First-principles data

According to r2SCANh, hexagonal Ti₃Zn₂O₈ (P6₃mc) has a calculated band gap of 3.7 eV.

At the DFT (r2SCAN) level, tetragonal BaLi₂SiS₄ (I4̄2m) shows a density of 2.90 g/cm³, an energy above competing phases of -10 meV/atom and a cohesive energy of 4.30 eV/atom.

According to r2SCAN+rVV10, orthorhombic GaSc₂As (Cmcm) has a formation energy of -1.1 eV per atom.

According to r2SCAN+rVV10, KBiO2 (C2/c) has a bulk modulus of 38 GPa.